| Crystal | Symmetry | Theory | Result |
|---|---|---|---|
| Zr2Pd2Ag2InAl | P-4m2 | DFT (r2SCAN) | mean Bader charge (Zr) 1.62 e; mean Bader charge (Pd) -1.36 e; mean Bader charge (Ag) -0.82 e; mean Bader charge (In) 0.09 e; mean Bader charge (Al) 1.02 e |
| Hf₂V₄Cu₃C₃ | C2/c, #15 | DFT (r2SCAN) | mean Bader charge (Hf) 1.72 e; mean Bader charge (V) 1.20 e; mean Bader charge (Cu) -0.85 e; mean Bader charge (C) -1.89 e |
| Ba₄GaNbO₈ | P2₁/c, #14 | DFT (r2SCAN) | mean Bader charge (Ba) 1.57 e; mean Bader charge (Ga) 1.83 e; mean Bader charge (Nb) 2.79 e; mean Bader charge (O) -1.36 e |
| YAgZnF6 | P-31c | DFT (r2SCAN) | mean Bader charge (Ag) 0.82 e; mean Bader charge (Y) 2.39 e; mean Bader charge (Zn) 1.51 e; mean Bader charge (F) -0.79 e |
| Hf₆Ni₂S | C2/m, #12 | DFT (r2SCAN) | mean Bader charge (Hf) 0.94 e; mean Bader charge (Ni) -1.98 e; mean Bader charge (S) -1.71 e |
| CaCuAl6 | P4/mmm | DFT (r2SCAN) | mean Bader charge (Ca) 1.35 e; mean Bader charge (Cu) -2.81 e; mean Bader charge (Al) 0.24 e |
| RbLa₂CuS₄ | Cmcm, #63 | r2SCAN+rVV10 | mean Bader charge (Rb) 0.82 e; mean Bader charge (La) 1.89 e; mean Bader charge (Cu) 0.45 e; mean Bader charge (S) -1.26 e |
| Fr2VOF4·H2O | C2/c | r2SCAN+U | mean Bader charge (Fr) 0.94 e; mean Bader charge (V) 2.24 e; mean Bader charge (O) -1.12 e; mean Bader charge (H) 0.64 e; mean Bader charge (F) -0.79 e |
| C11H9N3O2S | P21 | r2SCAN+rVV10 | mean Bader charge (C) 0.07 e; mean Bader charge (H) 0.14 e; mean Bader charge (O) -0.51 e; mean Bader charge (N) -0.43 e; mean Bader charge (S) 0.27 e |
| La₂NiAu₃Ga₄ | P-4m2, #115 | DFT (r2SCAN) | mean Bader charge (La) 1.64 e; mean Bader charge (Ni) -0.41 e; mean Bader charge (Au) -1.26 e; mean Bader charge (Ga) 0.23 e |
| Li₂Sm₂Ge₃ | Cmcm, #63 | DFT (r2SCAN) | mean Bader charge (Li) 0.83 e; mean Bader charge (Sm) 1.44 e; mean Bader charge (Ge) -1.51 e |
| BaMg₂PtGa | I4mm, #107 | DFT (r2SCAN) | mean Bader charge (Ba) 1.22 e; mean Bader charge (Mg) 1.39 e; mean Bader charge (Pt) -2.43 e; mean Bader charge (Ga) -1.57 e |
| Sr₃Ir₂Sb₄ | C2/m, #12 | r2SCAN+rVV10 | mean Bader charge (Sr) 1.37 e; mean Bader charge (Ir) -1.04 e; mean Bader charge (Sb) -0.51 e |
| Sr2MgRhO5 | Cmc21 | DFT (r2SCAN) | mean Bader charge (Sr) 1.57 e; mean Bader charge (Mg) 1.73 e; mean Bader charge (Rh) 1.49 e; mean Bader charge (O) -1.27 e |
| Sr₂CaTeO₆ | Fm-3m, #225 | DFT (r2SCAN) | mean Bader charge (Sr) 1.66 e; mean Bader charge (Ca) 1.57 e; mean Bader charge (Te) 3.48 e; mean Bader charge (O) -1.39 e |
| KCuPuBr₆ | C2/c, #15 | r2SCAN+U+rVV10 | mean Bader charge (K) 0.85 e; mean Bader charge (Cu) 0.69 e; mean Bader charge (Pu) 2.05 e; mean Bader charge (Br) -0.60 e |
| Zr₂TiTe₆ | C2/m, #12 | r2SCAN+rVV10 | mean Bader charge (Zr) 1.74 e; mean Bader charge (Ti) 1.51 e; mean Bader charge (Te) -0.83 e |
| Ca2MgN | R-3m | DFT (r2SCAN) | mean Bader charge (Ca) 1.33 e; mean Bader charge (Mg) -0.64 e; mean Bader charge (N) -2.02 e |
| MoCrB₂ | I4₁md, #109 | DFT (r2SCAN) | mean Bader charge (Mo) 0.72 e; mean Bader charge (Cr) 0.87 e; mean Bader charge (B) -0.80 e |
| LiReBr₆ | C2/m, #12 | r2SCAN+rVV10 | mean Bader charge (Li) 0.90 e; mean Bader charge (Re) 1.57 e; mean Bader charge (Br) -0.41 e |
| Cr₃PdPt₁₂ | P4/mmm, #123 | DFT (r2SCAN) | mean Bader charge (Cr) 1.20 e; mean Bader charge (Pd) 0.16 e; mean Bader charge (Pt) -0.31 e |
| Mg₂Ni₂Ga₃ | C2/m, #12 | DFT (r2SCAN) | mean Bader charge (Mg) 1.58 e; mean Bader charge (Ni) -1.15 e; mean Bader charge (Ga) -0.29 e |
| C3H7ClOSn | P21/c | r2SCAN+rVV10 | mean Bader charge (Sn) 1.37 e; mean Bader charge (H) 0.02 e; mean Bader charge (C) 0.14 e; mean Bader charge (O) -1.23 e; mean Bader charge (Cl) -0.70 e |
| Na₂Mn₂CrO₆ | C2, #5 | r2SCAN+U | mean Bader charge (Na) 0.88 e; mean Bader charge (Mn) 1.88 e; mean Bader charge (Cr) 1.84 e; mean Bader charge (O) -1.23 e |
| ordered TaIrSn₀.₅Si₀.₅ | Pm, #6 | DFT (r2SCAN) | mean Bader charge (Ta) 1.57 e; mean Bader charge (Ir) -1.90 e; mean Bader charge (Sn) 0.35 e; mean Bader charge (Si) 0.31 e |
| La6Al2SiS14 | P3 | DFT (r2SCAN) | mean Bader charge (La) 1.96 e; mean Bader charge (Al) 2.34 e; mean Bader charge (Si) 2.72 e; mean Bader charge (S) -1.37 e |
| C₇H₁₁N₃O₂S | P-1, #2 | r2SCAN+rVV10 | mean Bader charge (C) 0.38 e; mean Bader charge (H) 0.06 e; mean Bader charge (O) -0.52 e; mean Bader charge (N) -0.76 e; mean Bader charge (S) -0.02 e |
| Sr₂CaPd₂ | P4/mbm, #127 | DFT (r2SCAN) | mean Bader charge (Sr) 1.24 e; mean Bader charge (Ca) 0.81 e; mean Bader charge (Pd) -1.65 e |
| Sc4MgRh2Pd | R-3m | DFT (r2SCAN) | mean Bader charge (Sc) 1.49 e; mean Bader charge (Mg) 1.29 e; mean Bader charge (Rh) -2.81 e; mean Bader charge (Pd) -1.64 e |
| RbCaInF₆ | Imma, #74 | DFT (r2SCAN) | mean Bader charge (Rb) 0.95 e; mean Bader charge (Ca) 1.68 e; mean Bader charge (In) 2.20 e; mean Bader charge (F) -0.81 e |
| Bi₂MgO₅ | P2₁/c, #14 | DFT (r2SCAN) | mean Bader charge (Bi) 2.26 e; mean Bader charge (Mg) 1.76 e; mean Bader charge (O) -1.25 e |
| Sr3Ca4Sn3N2 | Cmmm | DFT (r2SCAN) | mean Bader charge (Sr) 1.33 e; mean Bader charge (Ca) 1.35 e; mean Bader charge (Sn) -1.77 e; mean Bader charge (N) -2.04 e |